First-principles data

- Fe$_2$I$_8$Sr (space group C2/m, #12): r²SCAN+U+rVV10 electron effective mass along the b axis 2.1 m_e, electron effective mass at 12° from the a axis 33 m_e, electron effective mass at 12° from the normal to the ab plane 41 m_e
- CDyF$_2$Ho (space group P3m1, #156): r²SCAN shifted to the HSE06 gap RI (long-wavelength limit) 2.48, high-frequency dielectric constant 6.17, real part of the complex refractive index at 589 nm 3.22, optical birefringence (λ → ∞) 0.255, birefringence at 589 nm 0.995, threshold energy for direct absorption of 1 per micrometer 2.09 eV
- AgAu$_2$Ga$_2$Sr (space group P-3m1, #164): DFT-r2SCAN total DOS at the Fermi energy calculated with SOC 0.35 per eV per atom
- BaBr$_8$MnSr$_2$ (space group P2/m, #10): r²SCAN+U+rVV10 electron effective mass along the b axis 0.40 m_e, electron effective mass at 12° from the a axis 0.46 m_e, electron effective mass at 12° from the normal to the ab plane 0.51 m_e
- Nb3MoMn2 (space group P4/mmm): DFT-r2SCAN bulk resistivity times mean free path along the axis where the product is largest 58.4 ×10⁻¹⁶ Ω m²
- F$_3$GaH$_3$N (space group Aem2, #39): r²SCAN+rVV10 electron effective mass along the b axis 0.52 m_e, electron effective mass m$_e$* along the a direction 0.54 m_e, electron effective mass m$_e$* along the c direction 0.54 m_e
- NpPu$_2$Rb$_3$Se$_6$ (space group C2/m, #12): DFT-HSE06 computed smallest valence-to-conduction band separation at the same k-point 1.99 eV
- BaCaAu2Zn2 (space group P-3m1): DFT-r2SCAN bulk resistivity times mean free path along the axis where the product is largest 38.0 ×10⁻¹⁶ Ω m²